molybdenum (100) surface, bare before adsorption, with 2.5 × 10¹⁴ S atoms/cm² adsorbed, reaction H2S(g) → S(surface) + H2(g), 0.79 nm² cell by RPBE//r2SCAN+rVV10 (remark: r2SCAN+rVV10 missed its lab check; r2SCAN+rVV10's magnetism here may be an artefact) -> mean reaction energy between zero coverage and this coverage -3.06 eV
formation of [NbO(H₃SiO₄)(OH)₃(H₂O)]⁻ and H₂O from [NbO(OH)₄(H₂O)]⁻ and H₄SiO₄ in aqueous media, ligand, in any protonation state: silicate by ωB97M-V/C-PCM//B3LYP-D4 with no outer waters (remark: not checked against measurements, and ωB97M-V/SMD's mean absolute error on binding constants is 8.1 log units) -> decimal logarithm of the equilibrium constant K at 25 °C 5.3
HF precursor or reactant on an unpassivated β-Mo<sub>2</sub>N(001) surface, coverage 0.69 per nm², intact by r2SCAN+rVV10 (remark: the surface is metastable, as it has a lower form) -> distortion energy of the surface on adsorption 0.04 eV, energy cost of distorting the adsorbate from its free geometry to its adsorbed geometry 0.08 eV, interaction energy between the deformed adsorbate and the deformed surface -0.66 eV, nonlocal dispersion component of E<sub>ads</sub> -0.11 eV, change in zero-point vibrational energy on adsorption 0.02 eV, highest normal-mode wavenumber of the adsorbate in the harmonic approximation 2930 1/cm
clean (001) surface of monoclinic HfO<sub>2</sub>, ordered monolayer of the phosphonic acid C8H19O3P (R-PO(OH)2 → RPO3H* + H*, R = octyl, H* on a surface anion), 2.53 molecules per nm², 2 per cell by BEEF-vdW on rev-vdW-DF2 geometries (remark: not checked against measurements; protons moved, so the layer isn't quite the equation's product; includes a rearrangement of the surface) -> per-molecule reaction energy ΔE<sub>r</sub> (from the uncoated surface and gaseous reactant, ΔE<sub>r</sub> < 0 favorable) -3.29 eV
(0001)-oriented crystalline SiO<sub>2</sub> (α-quartz) with 9.7 geminal surface hydroxyls per nm², intact adsorbed BF3, coverage 0.70 per nm² by r2SCAN on r2SCAN+rVV10 geometries -> vacuum-level shift upon adsorption (vs. the adsorbate-free surface) 0.54 eV
HfCp2Me2 adsorbed on hydroxylated anatase TiO2(001), with 4.7 terminal OH per nm², coverage 0.78 per nm², intact by HSE06-D3//r2SCAN+rVV10 (remark: not checked against measurements; the real surface's reconstruction is left out) -> adsorbate binding energy E<sub>b</sub> (more negative = stronger binding) -1.06 eV
bare Co(0001), reaction [C2H5O]* + HfCl4 → Cl* + [C2H5O]HfCl3 at a full inhibitor layer of ethanol (bound by EtOH → C2H5O* + ½ H2; 5.4 per nm²), 1.47 nm² cell, gas at 10 Pa by transition-state theory on rev-vdW-DF2//r2SCAN+rVV10 (remark: not checked against measurements; a lower path may exist; from a constrained structure, not a true saddle; the top may be a constrained point on the way into the layer; with estimated vibrations) -> Arrhenius activation energy of the reaction from the adsorbed state at 250 °C 0.97 eV, log10 of the rate constant from the adsorbed state in s⁻¹ at 250 °C 3.9, log10 of the rate constant of the reverse reaction in s⁻¹ at 250 °C -1.8, log10 γ (γ = reaction probability per collision) at 250 °C -10.6
nitrogen-on-oxygen substitutional defect in amorphous indium-gallium-zinc oxide (In:Ga:Zn molar ratio of 2:1:3), mean over sites, Fermi level at the conduction band minimum, against ½N2 and ½O2 by HISS (remark: a learned potential made the glass; not checked against measurements, and a related check on crystals missed) -> E<sub>form</sub>, charge state +1 5.90 eV, E<sub>form</sub>, charge state -1 3.92 eV
CH<sub>3</sub>N(a) → CH<sub>2</sub>N(a) + H(a) on the Al-terminated (001) face of θ-CuAl<sub>2</sub> by r2SCAN+rVV10//rev-vdW-DF2 (remark: not checked against measurements) -> ΔE of reaction with adsorbates at infinite separation 0.89 eV
wurtzite AlN with Ga on 12.5% of the cation sites and Lu on 12.5% of the cation sites, stress-free, one quasi-random Al36Ga6Lu6N48 cell by DFT-LDA -> √(C<sub>33</sub>^D/ρ) 8.25 km/s
amorphous oxide with a metal composition of In:Ga:Zn = 5:1:6, O atom (bonded to 2 In and 2 Zn; 3.63 Å from the defect) (the lower in shift of 2 such) at an O vacancy (charge 0; the missing O was bonded to 2 In and 2 Zn; nearest metals Zn at 1.7 Å, In at 1.8 Å, In at 2.0 Å, Zn at 2.4 Å and Zn at 3.1 Å) by r2SCAN meta-GGA (remark: not checked against measurements; a learned potential made the glass; with the core hole its sign may differ) -> initial-state contribution to the O 1s binding energy shift from the average over O atoms in the defect-free film 0.03 eV, change in the atom's initial-state O 1s binding energy on introducing the defect -0.12 eV
amorphous oxide with a metal composition of In:Ga:Zn = 2:1:2, O atom (bonded to 1 In, 1 Ga and 2 Zn; 2.79 Å from the defect) at an O vacancy holding one H (charge -1; as H on metal; the missing O was bonded to 1 In, 1 Ga and 1 Zn; nearest metals Ga at 1.9 Å, Zn at 1.9 Å, In at 2.2 Å, In at 3.5 Å and Ga at 3.5 Å) by r2SCAN meta-GGA (remark: such values missed their lab check; a learned potential made the glass; it may ionize in a larger cell; metals trap two of the electrons, and in HSE06 such forms are almost never as stable as charge +1) -> ¹⁷O NMR quadrupolar coupling parameter C_Q 3.54 MHz, electric field gradient asymmetry parameter 0.18